Calculated properties

PET-MAD (a learned potential) predicts that the Cu Σ11(113) GB (2× supercell) with S substituted at its most open site has a grain boundary segregation energy per defect of -0.12 eV, a grain boundary formation energy of 0.26 J m-2 and an excess volume ΔV/A of 0.835 Å. kinetic Monte Carlo on r²SCAN (VASP) gives oxygen on Zr(0001), after 30 L of O2 at 300 K an oxygen surface coverage of 0.50 ML. DFT (r2SCAN) predicts that the O-doped Ru (20-21) GB (interstitial site 3) has an excess volume ΔV/A of 0.390 Å and a GB resistance-area product (RA) of 0.611 fΩ m². r²SCAN (VASP, relaxed, repeats: 2x1x1) gives S migrating along Si²⁺–O–Si³⁺ at the Si(110)/SiO2 interface (model C, across site 28, Si–O–Si angle of 144°) a formation energy referenced to the atom in crystalline Si of 0.49 eV. DFT (r2SCAN) gives the Si/amorphous Mo0.33Si0.67 interface (sample 1) with Sn in place of Si at site 2 of layer 1 (neighboring atoms: 2 Mo and 3 Si) a dopant-induced volume change ΔV of 11.7 Å3, a residual energy after dopant removal of 0.022 eV and a residual volume change after dopant removal (absolute value) of 1.1 Å3. DFT (r2SCAN) predicts that B_Si at the a-Ni0.50Si0.50/Si contact (plane 3, site 2, 4 Si neighbours, sample 3) has a dopant-induced volume change ΔV of -12.3 Å3, a residual energy after dopant removal of 0.00051 eV and a residual volume change after dopant removal (absolute value) of 0.27 Å3. r²SCAN (VASP) predicts that O/Ni(111) after exposure to 30 L of O2 at 400 K has a differential adsorption energy of atomic oxygen at the coverage reached of -1.40 eV and an adsorption energy averaged over all adsorbed O atoms of -2.27 eV. hybrid DFT (HSE06) predicts that Ge hopping along O-Si⁴⁺-O at a Si(001)/SiO2 interface, model A (around 17: Si-O-Si 142° and 165°) has a migration barrier of 0.85 eV.